Relaxed structures from a DFT study of the etch step (*O)3SiF + HF(g) → (*O)2SiF2 + *OH (HF breaking the Si-O back bond) on α-cristobalite SiO2(101) with 4.9 NH2 per nm²

They can include metastable forms, forms that only their symmetry keeps from distorting, and reference structures, such as a clean host or a free molecule. Many lattices were held, and may come from another functional. Learned potentials proposed many of the starting structures, and made any amorphous part.

A slab (2 F, 23 H, 7 N, 56 O and 32 Si atoms), relaxed in r2SCAN+rVV10 with the first 40 atoms held:
120
Lattice="12.8567 0 0 -2.0524 12.6918 0 0 0 22.5" pbc="T T F"
H 7.08 2.814 6
H 3.353 5.987 6
H -0.375 9.16 6
H 8.755 12.333 6
H 1.73 0.184 6.474
H 10.859 3.357 6.474
H 7.132 6.53 6.474
H 3.405 9.703 6.474
O 5.86 1.102 7.332
O 2.133 4.275 7.332
O 11.262 7.448 7.332
O 7.535 10.621 7.332
Si 6.589 2.542 7.355
Si 2.862 5.715 7.355
Si -0.866 8.888 7.355
Si 8.264 12.061 7.355
Si 2.254 0.295 7.843
O 9.267 0.518 7.774
Si 11.383 3.467 7.843
O 5.539 3.691 7.774
Si 7.656 6.64 7.843
O 1.812 6.864 7.774
Si 3.929 9.813 7.843
O 10.941 10.037 7.774
O 0 2.816 7.898
O 9.129 5.989 7.898
O 5.402 9.162 7.898
O 1.675 12.335 7.898
Si 5.232 0.017 8.345
O 2.383 1.84 8.29
Si 1.505 3.19 8.345
O 11.512 5.013 8.29
Si 10.634 6.363 8.345
O 7.785 8.186 8.29
Si 6.907 9.536 8.345
O 4.058 11.358 8.29
O 7.806 2.577 8.414
O 4.078 5.75 8.414
O 0.351 8.923 8.414
O 9.481 12.096 8.414
Si 9.106 1.721 8.848
Si 5.374 4.893 8.845
O 10.41 2.675 8.866
O 6.681 5.844 8.87
Si 1.648 8.065 8.853
O 2.955 9.018 8.867
Si 10.778 11.238 8.852
O -0.773 12.192 8.866
O 5.282 0.644 9.831
O 1.551 3.833 9.82
O 10.68 7 9.823
O 6.926 10.169 9.831
O 8.912 1.154 10.347
O 5.157 4.308 10.341
O 10.564 10.671 10.349
O 1.443 7.496 10.352
Si 4.679 0.405 11.306
O 0.208 2.165 11.33
Si 0.963 3.594 11.299
O 9.306 5.347 11.324
Si 10.085 6.764 11.299
O 5.577 8.498 11.339
Si 6.363 9.91 11.316
O 1.849 11.685 11.327
O -0.068 4.781 11.649
O 9.063 7.962 11.643
O 3.669 1.618 11.65
O 5.326 11.089 11.715
Si 9.503 1.343 11.844
Si 5.772 4.481 11.821
Si -1.693 10.83 11.846
O 7.235 3.825 11.929
Si 2.018 7.658 11.857
O -0.22 10.181 11.915
O 10.971 0.69 11.962
O 3.495 7.009 11.953
O 9.61 2.892 12.285
O 5.867 6.023 12.283
O 2.137 9.208 12.308
O -1.58 12.382 12.291
O 5.885 0.444 12.393
Si 12.494 1.075 12.386
O 2.18 3.633 12.367
Si 8.743 4.259 12.383
O 11.282 6.779 12.383
Si 5.011 7.397 12.382
O 7.569 9.951 12.384
Si 1.284 10.588 12.387
O 8.497 0.559 12.844
Si 3.453 2.737 12.805
Si -0.272 5.908 12.805
Si 8.878 9.086 12.805
Si 5.153 12.297 12.766
O 4.8 3.683 12.878
O 1.038 6.863 12.873
O 10.185 10.041 12.869
N -0.148 1.73 13.946
N 8.88 4.915 13.946
N 1.444 11.241 13.932
H 8.757 5.921 14.044
N 5.226 7.999 13.964
H -0.361 2.717 14.078
H 1.318 12.228 14.118
H 4.86 8.92 14.177
F 4.968 11.68 14.213
N 3.216 2.044 14.33
N -0.53 5.165 14.315
N 8.63 8.349 14.318
H 5.504 3.741 14.364
H 2.249 1.927 14.615
H 11.355 5.061 14.591
H 7.66 8.264 14.603
H 12.369 1.198 14.735
H 8.383 4.444 14.694
H 5.037 7.37 14.733
H 1.401 10.682 14.768
H 3.829 2.25 15.105
H 0.05 5.425 15.098
H 9.219 8.614 15.094
F 5.894 3.772 15.23

A slab (2 F, 23 H, 7 N, 56 O and 32 Si atoms), relaxed in r2SCAN+rVV10 with the first 40 atoms held:
120
Lattice="12.8567 0 0 -2.0524 12.6918 0 0 0 22.5" pbc="T T F"
H 7.08 2.814 6
H 3.353 5.987 6
H -0.375 9.16 6
H 8.755 12.333 6
H 1.73 0.184 6.474
H 10.859 3.357 6.474
H 7.132 6.53 6.474
H 3.405 9.703 6.474
O 5.86 1.102 7.332
O 2.133 4.275 7.332
O 11.262 7.448 7.332
O 7.535 10.621 7.332
Si 6.589 2.542 7.355
Si 2.862 5.715 7.355
Si -0.866 8.888 7.355
Si 8.264 12.061 7.355
Si 2.254 0.295 7.843
O 9.267 0.518 7.774
Si 11.383 3.467 7.843
O 5.539 3.691 7.774
Si 7.656 6.64 7.843
O 1.812 6.864 7.774
Si 3.929 9.813 7.843
O 10.941 10.037 7.774
O 0 2.816 7.898
O 9.129 5.989 7.898
O 5.402 9.162 7.898
O 1.675 12.335 7.898
Si 5.232 0.017 8.345
O 2.383 1.84 8.29
Si 1.505 3.19 8.345
O 11.512 5.013 8.29
Si 10.634 6.363 8.345
O 7.785 8.186 8.29
Si 6.907 9.536 8.345
O 4.058 11.358 8.29
O 7.806 2.577 8.414
O 4.078 5.75 8.414
O 0.351 8.923 8.414
O 9.481 12.096 8.414
Si 5.378 4.892 8.849
Si 1.649 8.066 8.849
Si 9.102 1.716 8.857
O 10.409 2.67 8.867
O 6.68 5.85 8.867
O 2.955 9.019 8.869
Si 10.779 11.236 8.851
O -0.773 12.192 8.869
O 5.283 0.675 9.814
O 1.563 3.834 9.819
O 10.71 6.997 9.823
O 6.83 10.21 9.821
O 5.196 4.308 10.345
O 1.448 7.487 10.345
O 10.575 10.646 10.342
O 8.916 1.138 10.361
Si 4.651 0.442 11.271
O 0.311 2.094 11.32
Si 1.005 3.554 11.301
O 9.445 5.222 11.271
Si 10.178 6.661 11.302
O 5.745 8.386 11.338
Si 6.482 9.821 11.344
O 1.963 11.65 11.317
O 3.505 1.558 11.57
O -0.064 4.698 11.677
O 9.103 7.771 11.737
Si 9.571 1.284 11.833
Si 5.807 4.403 11.84
Si 2.081 7.619 11.827
O -0.118 10.15 11.794
Si -1.608 10.757 11.811
O 11.05 0.642 11.855
O 7.301 3.803 11.908
O 3.569 6.99 11.852
O 5.52 10.888 12.133
O 7.84 9.907 12.191
O 5.858 0.669 12.33
Si 12.558 1.002 12.348
O 9.664 2.818 12.319
O 2.206 9.159 12.311
Si 1.362 10.548 12.342
O -1.532 12.298 12.303
O 2.212 3.653 12.374
Si 8.816 4.195 12.353
O 5.891 5.935 12.361
O 11.384 6.735 12.37
Si 5.07 7.326 12.364
Si 3.465 2.69 12.742
O 4.829 3.562 12.822
Si -0.188 5.854 12.813
Si 9.019 8.99 12.799
O 8.675 0.502 12.935
O 1.141 6.785 12.853
O 10.371 9.879 12.855
H 5.614 0.576 13.258
Si 5.934 11.829 13.378
N -0.128 1.648 13.919
N 8.993 4.892 13.9
N 5.201 7.977 13.941
N 1.45 11.194 13.901
H 8.82 5.888 14.019
H -0.316 2.639 14.056
H 4.734 8.861 14.108
H 1.267 12.173 14.084
N 3.263 1.91 14.251
N -0.438 5.151 14.344
N 8.67 8.373 14.349
F 4.697 12.074 14.342
F 6.907 11.091 14.393
H 2.29 1.695 14.463
H 7.674 8.282 14.534
H 11.443 5.048 14.607
H 12.368 1.116 14.699
H 8.642 4.384 14.699
H 5.008 7.35 14.711
H 1.314 10.625 14.722
H 3.699 2.341 15.055
H 0.118 5.468 15.124
H 9.112 8.838 15.131

A slab (2 F, 23 H, 7 N, 56 O and 32 Si atoms), relaxed in r2SCAN+rVV10 with the first 40 atoms held:
120
Lattice="12.8567 0 0 -2.0524 12.6918 0 0 0 22.5" pbc="T T F"
H 7.08 2.814 6
H 3.353 5.987 6
H -0.375 9.16 6
H 8.755 12.333 6
H 1.73 0.184 6.474
H 10.859 3.357 6.474
H 7.132 6.53 6.474
H 3.405 9.703 6.474
O 5.86 1.102 7.332
O 2.133 4.275 7.332
O 11.262 7.448 7.332
O 7.535 10.621 7.332
Si 6.589 2.542 7.355
Si 2.862 5.715 7.355
Si -0.866 8.888 7.355
Si 8.264 12.061 7.355
Si 2.254 0.295 7.843
O 9.267 0.518 7.774
Si 11.383 3.467 7.843
O 5.539 3.691 7.774
Si 7.656 6.64 7.843
O 1.812 6.864 7.774
Si 3.929 9.813 7.843
O 10.941 10.037 7.774
O 0 2.816 7.898
O 9.129 5.989 7.898
O 5.402 9.162 7.898
O 1.675 12.335 7.898
Si 5.232 0.017 8.345
O 2.383 1.84 8.29
Si 1.505 3.19 8.345
O 11.512 5.013 8.29
Si 10.634 6.363 8.345
O 7.785 8.186 8.29
Si 6.907 9.536 8.345
O 4.058 11.358 8.29
O 7.806 2.577 8.414
O 4.078 5.75 8.414
O 0.351 8.923 8.414
O 9.481 12.096 8.414
Si 9.106 1.722 8.846
O 10.41 2.674 8.866
Si 5.376 4.892 8.851
O 6.68 5.847 8.866
Si 1.649 8.064 8.85
O 2.953 9.022 8.868
Si 10.778 11.238 8.851
O -0.77 12.189 8.869
O 5.283 0.64 9.833
O 1.55 3.828 9.823
O 10.68 7.01 9.819
O 6.909 10.166 9.833
O 8.911 1.152 10.344
O 5.177 4.308 10.345
O 1.441 7.481 10.342
O 10.561 10.673 10.351
Si 4.677 0.432 11.307
O 0.193 2.168 11.329
Si 0.956 3.595 11.301
O 9.279 5.371 11.309
Si 10.077 6.778 11.293
Si 6.345 9.928 11.324
O 5.552 8.525 11.378
O 1.871 11.693 11.367
O 3.647 1.627 11.628
O -0.075 4.788 11.642
O 9.062 7.984 11.637
O 5.33 11.133 11.708
Si 9.501 1.36 11.837
Si 5.76 4.481 11.845
Si 2.024 7.651 11.843
O 3.497 7.008 11.947
Si -1.724 10.839 11.854
O 10.96 0.689 11.97
O 7.233 3.83 11.958
O -0.248 10.187 11.953
O 2.136 9.216 12.248
O 9.627 2.913 12.258
O 5.882 6.036 12.271
O -1.594 12.388 12.301
O 5.869 0.468 12.406
Si 12.481 1.086 12.39
O 2.157 3.625 12.383
Si 8.745 4.271 12.369
O 11.275 6.786 12.375
Si 5.008 7.395 12.41
O 7.565 9.978 12.376
Si 1.268 10.572 12.359
O 8.485 0.607 12.849
Si 3.458 2.749 12.795
Si -0.275 5.918 12.795
Si 8.854 9.094 12.806
Si 5.153 12.332 12.768
O 4.77 3.7 12.865
O 1.028 6.881 12.861
O 10.165 10.05 12.885
N -0.162 1.741 13.949
N 8.948 4.923 13.93
N 5.199 7.95 14.007
N 1.386 11.163 13.986
H -0.324 2.739 14.075
H 8.754 5.914 14.067
H 1.511 12.172 14.082
F 4.957 11.732 14.215
N 3.227 1.982 14.298
N -0.523 5.178 14.31
N 8.576 8.343 14.309
H 4.644 8.752 14.306
H 2.255 1.854 14.564
H 11.357 5.07 14.569
H 7.593 8.289 14.567
H 0.601 10.902 14.575
H 12.319 1.231 14.737
H 8.613 4.391 14.722
H 5.102 7.234 14.718
H 2.54 10.301 14.762
H 3.786 2.275 15.086
H 0.03 5.492 15.094
H 9.14 8.615 15.1
F 3.113 9.685 15.259

A slab (2 F, 23 H, 7 N, 56 O and 32 Si atoms), relaxed in r2SCAN+rVV10 with the first 40 atoms held:
120
Lattice="12.8567 0 0 -2.0524 12.6918 0 0 0 22.5" pbc="T T F"
H 7.08 2.814 6
H 3.353 5.987 6
H -0.375 9.16 6
H 8.755 12.333 6
H 1.73 0.184 6.474
H 10.859 3.357 6.474
H 7.132 6.53 6.474
H 3.405 9.703 6.474
O 5.86 1.102 7.332
O 2.133 4.275 7.332
O 11.262 7.448 7.332
O 7.535 10.621 7.332
Si 6.589 2.542 7.355
Si 2.862 5.715 7.355
Si -0.866 8.888 7.355
Si 8.264 12.061 7.355
Si 2.254 0.295 7.843
O 9.267 0.518 7.774
Si 11.383 3.467 7.843
O 5.539 3.691 7.774
Si 7.656 6.64 7.843
O 1.812 6.864 7.774
Si 3.929 9.813 7.843
O 10.941 10.037 7.774
O 0 2.816 7.898
O 9.129 5.989 7.898
O 5.402 9.162 7.898
O 1.675 12.335 7.898
Si 5.232 0.017 8.345
O 2.383 1.84 8.29
Si 1.505 3.19 8.345
O 11.512 5.013 8.29
Si 10.634 6.363 8.345
O 7.785 8.186 8.29
Si 6.907 9.536 8.345
O 4.058 11.358 8.29
O 7.806 2.577 8.414
O 4.078 5.75 8.414
O 0.351 8.923 8.414
O 9.481 12.096 8.414
Si 9.106 1.721 8.848
Si 5.375 4.892 8.845
O 10.409 2.675 8.866
O 6.68 5.845 8.869
Si 1.649 8.066 8.853
O 2.955 9.02 8.867
Si 10.778 11.238 8.853
O -0.773 12.191 8.867
O 5.282 0.644 9.832
O 1.548 3.835 9.82
O 10.678 7.004 9.821
O 6.926 10.17 9.83
O 8.91 1.156 10.349
O 5.165 4.298 10.339
O 10.562 10.672 10.35
O 1.45 7.496 10.351
Si 4.679 0.427 11.31
O 0.19 2.176 11.328
Si 0.947 3.604 11.294
O 9.275 5.367 11.314
Si 10.072 6.776 11.294
Si 6.36 9.932 11.318
O 1.834 11.716 11.347
O 5.556 8.533 11.361
O 3.69 1.661 11.644
O -0.08 4.798 11.636
O 9.055 7.981 11.631
O 5.337 11.129 11.699
Si 9.499 1.356 11.843
Si 5.769 4.498 11.82
Si -1.7 10.835 11.848
Si 2.02 7.671 11.858
O -0.226 10.189 11.921
O 10.962 0.696 11.97
O 7.224 3.827 11.958
O 3.495 7.022 11.97
O 5.882 6.047 12.243
O 9.613 2.909 12.273
O 2.134 9.225 12.295
O -1.587 12.39 12.286
O 5.882 0.464 12.4
Si 12.487 1.082 12.386
O 2.157 3.642 12.37
Si 8.739 4.271 12.378
O 11.267 6.786 12.379
Si 5.014 7.411 12.396
O 7.567 9.972 12.384
Si 1.277 10.602 12.393
Si 3.446 2.768 12.802
Si -0.281 5.923 12.796
Si 8.869 9.094 12.802
Si 5.154 12.32 12.765
O 8.489 0.593 12.855
O 4.758 3.761 12.889
O 1.025 6.882 12.866
O 10.178 10.048 12.874
N -0.148 1.738 13.944
N 8.922 4.929 13.936
N 1.436 11.243 13.943
N 5.249 7.96 13.99
H -0.353 2.727 14.078
H 8.748 5.925 14.059
H 1.325 12.232 14.129
F 4.972 11.69 14.207
N 3.211 2.058 14.323
H 4.878 4.565 14.331
N -0.535 5.176 14.306
N 8.613 8.336 14.305
H 4.866 8.861 14.251
H 2.24 1.939 14.596
H 11.348 5.08 14.576
H 7.636 8.232 14.566
H 12.373 1.207 14.737
H 8.552 4.416 14.726
H 5.077 7.276 14.719
H 1.354 10.684 14.776
H 3.79 2.322 15.106
H 0.041 5.445 15.089
H 9.174 8.617 15.095
F 4.97 5.036 15.152

A slab (2 F, 23 H, 7 N, 56 O and 32 Si atoms), relaxed in r2SCAN+rVV10 with the first 40 atoms held:
120
Lattice="12.8567 0 0 -2.0524 12.6918 0 0 0 22.5" pbc="T T F"
H 7.08 2.814 6
H 3.353 5.987 6
H -0.375 9.16 6
H 8.755 12.333 6
H 1.73 0.184 6.474
H 10.859 3.357 6.474
H 7.132 6.53 6.474
H 3.405 9.703 6.474
O 5.86 1.102 7.332
O 2.133 4.275 7.332
O 11.262 7.448 7.332
O 7.535 10.621 7.332
Si 6.589 2.542 7.355
Si 2.862 5.715 7.355
Si -0.866 8.888 7.355
Si 8.264 12.061 7.355
Si 2.254 0.295 7.843
O 9.267 0.518 7.774
Si 11.383 3.467 7.843
O 5.539 3.691 7.774
Si 7.656 6.64 7.843
O 1.812 6.864 7.774
Si 3.929 9.813 7.843
O 10.941 10.037 7.774
O 0 2.816 7.898
O 9.129 5.989 7.898
O 5.402 9.162 7.898
O 1.675 12.335 7.898
Si 5.232 0.017 8.345
O 2.383 1.84 8.29
Si 1.505 3.19 8.345
O 11.512 5.013 8.29
Si 10.634 6.363 8.345
O 7.785 8.186 8.29
Si 6.907 9.536 8.345
O 4.058 11.358 8.29
O 7.806 2.577 8.414
O 4.078 5.75 8.414
O 0.351 8.923 8.414
O 9.481 12.096 8.414
Si 9.104 1.721 8.842
O 10.409 2.672 8.869
Si 5.377 4.892 8.852
O 6.68 5.849 8.866
Si 1.648 8.066 8.853
O 2.956 9.019 8.867
Si 10.778 11.237 8.853
O -0.772 12.191 8.867
O 5.28 0.65 9.829
O 1.546 3.827 9.823
O 10.677 7.008 9.819
O 6.933 10.169 9.831
O 8.898 1.134 10.338
O 5.182 4.316 10.349
O 1.442 7.5 10.352
O 10.561 10.674 10.351
Si 4.662 0.426 11.299
O 0.168 2.176 11.327
Si 0.943 3.597 11.298
O 9.261 5.386 11.314
Si 10.074 6.784 11.295
Si 6.374 9.932 11.32
O 1.856 11.692 11.329
O 5.561 8.539 11.369
O 3.645 1.626 11.639
O -0.082 4.797 11.63
O 9.065 7.996 11.637
O 5.369 11.152 11.693
Si 9.51 1.369 11.812
Si -1.697 10.842 11.848
Si 5.756 4.485 11.854
Si 2.014 7.668 11.857
O -0.223 10.195 11.918
O 10.95 0.676 11.968
O 7.231 3.842 11.977
O 3.491 7.023 11.957
O 9.629 2.919 12.22
O 5.866 6.043 12.284
O 2.13 9.219 12.305
O -1.589 12.396 12.284
O 5.874 0.471 12.385
Si 12.476 1.082 12.388
O 2.144 3.623 12.379
Si 8.749 4.278 12.377
O 11.275 6.791 12.373
Si 5.006 7.41 12.394
O 7.574 9.977 12.393
Si 1.281 10.602 12.388
Si 3.446 2.753 12.801
Si -0.281 5.916 12.794
Si 8.88 9.103 12.812
Si 5.142 12.334 12.751
O 8.472 0.648 12.868
O 4.758 3.706 12.864
O 1.027 6.874 12.869
O 10.186 10.059 12.881
N -0.186 1.738 13.947
N 8.993 4.881 13.945
N 1.446 11.263 13.931
N 5.21 8.014 13.979
H -0.369 2.732 14.071
H 8.765 5.851 14.141
H 1.322 12.257 14.097
H 4.853 8.942 14.175
F 4.989 11.722 14.201
H 8.587 1.489 14.349
N 3.197 2.014 14.311
N -0.535 5.163 14.3
N 8.623 8.358 14.32
H 11.344 5.038 14.549
H 2.227 1.903 14.589
H 7.649 8.268 14.594
H 12.303 1.222 14.735
H 8.757 4.269 14.716
H 4.973 7.396 14.744
H 1.301 10.72 14.767
F 8.686 2.04 15.111
H 3.788 2.256 15.091
H 0.013 5.457 15.094
H 9.201 8.626 15.102

A slab (2 F, 23 H, 7 N, 56 O and 32 Si atoms), relaxed in r2SCAN+rVV10 with the first 40 atoms held:
120
Lattice="12.8567 0 0 -2.0524 12.6918 0 0 0 22.5" pbc="T T F"
H 7.08 2.814 6
H 3.353 5.987 6
H -0.375 9.16 6
H 8.755 12.333 6
H 1.73 0.184 6.474
H 10.859 3.357 6.474
H 7.132 6.53 6.474
H 3.405 9.703 6.474
O 5.86 1.102 7.332
O 2.133 4.275 7.332
O 11.262 7.448 7.332
O 7.535 10.621 7.332
Si 6.589 2.542 7.355
Si 2.862 5.715 7.355
Si -0.866 8.888 7.355
Si 8.264 12.061 7.355
Si 2.254 0.295 7.843
O 9.267 0.518 7.774
Si 11.383 3.467 7.843
O 5.539 3.691 7.774
Si 7.656 6.64 7.843
O 1.812 6.864 7.774
Si 3.929 9.813 7.843
O 10.941 10.037 7.774
O 0 2.816 7.898
O 9.129 5.989 7.898
O 5.402 9.162 7.898
O 1.675 12.335 7.898
Si 5.232 0.017 8.345
O 2.383 1.84 8.29
Si 1.505 3.19 8.345
O 11.512 5.013 8.29
Si 10.634 6.363 8.345
O 7.785 8.186 8.29
Si 6.907 9.536 8.345
O 4.058 11.358 8.29
O 7.806 2.577 8.414
O 4.078 5.75 8.414
O 0.351 8.923 8.414
O 9.481 12.096 8.414
Si 9.106 1.721 8.848
Si 5.375 4.893 8.846
O 10.409 2.675 8.866
O 6.681 5.845 8.869
Si 1.649 8.066 8.853
O 2.955 9.019 8.867
Si 10.777 11.237 8.852
O -0.773 12.191 8.867
O 5.283 0.642 9.833
O 1.548 3.833 9.82
O 10.678 7.003 9.822
O 6.926 10.173 9.828
O 8.911 1.154 10.348
O 5.165 4.301 10.341
O 10.559 10.671 10.349
O 1.448 7.497 10.351
Si 4.679 0.426 11.31
O 0.188 2.174 11.327
Si 0.946 3.602 11.294
O 9.277 5.363 11.314
Si 10.072 6.773 11.294
Si 6.359 9.928 11.315
O 1.833 11.714 11.347
O 5.56 8.526 11.35
O 3.692 1.661 11.64
O -0.082 4.797 11.634
O 9.053 7.978 11.632
O 5.332 11.121 11.699
Si 9.498 1.353 11.844
Si 5.767 4.499 11.824
Si -1.702 10.835 11.847
Si 2.017 7.671 11.859
O -0.229 10.186 11.919
O 10.961 0.694 11.975
O 7.223 3.829 11.962
O 3.493 7.023 11.968
O 9.608 2.905 12.275
O 5.876 6.047 12.253
O 2.13 9.225 12.297
O -1.588 12.389 12.285
O 5.879 0.46 12.402
Si 12.487 1.081 12.387
O 2.154 3.638 12.37
Si 8.739 4.27 12.379
O 11.267 6.784 12.38
Si 5.011 7.413 12.394
O 7.566 9.97 12.382
Si 1.272 10.601 12.393
Si 3.444 2.764 12.801
Si -0.281 5.92 12.796
Si 8.867 9.093 12.801
Si 5.151 12.313 12.765
O 8.486 0.587 12.853
O 4.758 3.754 12.889
O 1.025 6.879 12.867
O 10.176 10.048 12.873
N -0.145 1.739 13.945
N 8.924 4.929 13.937
N 1.427 11.248 13.942
N 5.243 7.985 13.98
H -0.342 2.729 14.076
H 8.761 5.927 14.058
H 1.302 12.239 14.116
H 4.876 8.898 14.221
F 4.971 11.684 14.207
N 3.197 2.053 14.318
H 4.87 4.575 14.337
N -0.532 5.168 14.303
N 8.611 8.337 14.305
H 2.225 1.944 14.594
H 11.35 5.065 14.569
H 7.633 8.228 14.56
H 12.371 1.212 14.738
H 8.541 4.422 14.724
H 5.059 7.32 14.723
H 1.296 10.697 14.774
H 3.796 2.257 15.102
F 4.969 5.054 15.15
H 0.035 5.448 15.089
H 9.162 8.632 15.098
